formula	symmetry	case	theory	remark	result	lab value
monoclinic AsFO	No. 4	-	HISS	-	calculated direct band gap 6.197 eV; hole eff. mass (directional harmonic avg.) 1.625 mₑ	-
rhombohedral Al₅In₂P₅Sb₂	No. 160	+3% uniaxial strain along [11-20], other dimensions held	HSE06	-	average nearest-neighbor distance 2.472 Å; shortest P–neighbor distance in the first coordination shell 2.367 Å; maximum distance from P to its first-shell neighbors 2.577 Å	-
orthorhombic Al₃InPSb₃	No. 25	-	SOGGA11	doubtful: the gap is so narrow that the bands may be inverted	average electron effective mass 0.12 mₑ	-
Sc4TaTiCo6	I4/mmm	-	r2SCAN	doubtful	K0 127 GPa	-
monoclinic AgGaS₄Zn₂	No. 5	-	HSE06	-	atomic volume 20.8 Å³ per atom	-
monoclinic CrF₆GaIn	No. 5	-	rMS-RPBEl	-	calculated VBM–CBM gap 1.41 eV	-
orthorhombic BiF₆NS₂	No. 65	-	HSE06+D3	doubtful: two programs disagree under rev-vdW-DF2	hole eff. mass (directional harmonic avg.) 1.486 mₑ	-
CTe2	Pbcn	at 0.5 GPa	r2SCAN+D3(BJ)	without LO-TO splitting	maximum zone-center phonon frequency (no LO-TO splitting) 1130 1/cm	-
orthorhombic FeMn₅	No. 38	-	HSE06	-	DOS within ~0.2 eV of EF 0.769 states/eV per atom	-
tetragonal LuMgSn₂	No. 129	-	PET-OMAD-S (machine-learned potential)	-	frequency of the lowest Γ-point optical mode (negative values denote imaginary frequencies) 39.07 1/cm	-
monoclinic Cu₂S₃Zr	No. 11	-	SevenNet-l3i5 (machine-learned potential)	doubtful: it includes the strain energy of another functional's geometry	ΔHf -0.82 eV atom⁻¹	-
tetragonal Cl₄FIn₂Ti	No. 123	-	HSE06	-	atomic volume 28.2 Å³ per atom	-
trigonal AsBrTe	No. 156	-	rev-vdW-DF2	-	K0 29 GPa	-
HgZn6Te7	I-4m2	-	MACE-MPA-0 (machine-learned potential)	-	ΔHf -0.45 eV atom⁻¹	-
C6H7FO3	P1	at 1 GPa	rVV10	doubtful	hole eff. mass (directional harmonic avg.) 5.337 mₑ	-
K3TaSeTe3	R3m	-	revM11	-	calculated VBM–CBM gap 6.28 eV	-
HfIr6Sn	Cmmm	P4/mmm order	r2SCAN	-	atomic volume 15.4 Å³ per atom	-
CuAgCdGeSe2Te2	P1	-	PET-MAD-S 1.6 (machine-learned potential)	without LO-TO splitting	maximum zone-center phonon frequency (no LO-TO splitting) 238 1/cm	-
hexagonal NiO₃Sr	-	+1.6% biaxial strain in the (11-20) plane	HSE06	-	calculated direct band gap 3.289 eV; strain energy per atom 4.639 meV atom⁻¹; mean in-plane normal stress in the tension-positive convention 3.821 GPa	-
hexagonal PbSSeZn	No. 186	-	MACE-MPA-0 (machine-learned potential)	-	atomic volume 29.4 Å³ per atom	-
K2CdSnI6	R3	-	PET-OMAD-S (machine-learned potential)	-	VRH shear modulus G 6.22 GPa; Young's modulus (Voigt–Reuss–Hill average) 16.86 GPa; single-crystal elastic constant C11 29.72 GPa; single-crystal elastic constant C12 17.06 GPa; single-crystal elastic constant C13 14.22 GPa; single-crystal elastic constant C33 24.95 GPa	-
PbFCl-type FLaS	-	-	M08-HX	-	calculated direct band gap 4.336 eV; median optical transition energy 9.641 eV	optical gap = 3.0 eV (tetragonal, PbFCl type, diffuse reflectance)
tetragonal O₃W	No. 113	+1.5% biaxial strain in the (110) plane	HSE06	-	calculated direct band gap 2.386 eV; strain energy per atom 4.266 meV atom⁻¹; mean in-plane normal stress in the tension-positive convention 3.529 GPa	unstrained O3W (P21/c): smallest direct gap = 3.5 eV (direct optical gap, photoelectrochemical)
HfW2Se8	P-3m1	-	PET-OMAD-S+D3(BJ) (machine-learned potential)	-	frequency of the lowest Γ-point optical mode (negative values denote imaginary frequencies) 13.60 1/cm	-
tetragonal MgNi₄Si₃Y₂	No. 115	-	rMGGAC	doubtful: the run may have ended in a false, metastable or unconverged electronic or spin state	DOS within ~0.2 eV of EF 0.585 states/eV per atom	-
RuRhNi2Cu8	I4/mmm	-	PBEsol	-	Debye temperature ΘD from the average sound velocity 377.2 K	-
rhombohedral MgSSe₄Zn₄	No. 160	+1.5% biaxial strain in the (10-10) plane, other dimensions held	r2SCAN	-	hole eff. mass (directional harmonic avg.) 0.389 mₑ; strain energy per atom 4.417 meV atom⁻¹; mean in-plane normal stress in the tension-positive convention 2.134 GPa	-
rhombohedral C₃SiSn	No. 160	-	r2SCAN+rVV10	-	atomic volume 11.9 Å³ per atom	-
Ti2Zn3Rh3	R-3m	-	PBEsol	-	DOS within ~0.2 eV of EF 1.004 states/eV per atom	-
orthorhombic AsGaIn₂P₂	No. 71	at 20 GPa	r2SCAN	-	DOS within ~0.2 eV of EF 0.408 states/eV per atom	-
rhombohedral At₂GeSc₂	No. 166	-	r2SCAN+D3(BJ)	-	lattice parameter along the a axis 4.052 Å; c lattice constant 31.33 Å; density 6.513 g/cm3; average nearest-neighbor distance 2.876 Å; shortest Ge–neighbor distance in the first coordination shell 2.739 Å; maximum distance from Ge to its first-shell neighbors 2.739 Å	-
orthorhombic As₂CdPb	No. 40	-	r2SCAN	-	DOS within ~0.4 eV of EF 0.171 states/eV per atom	-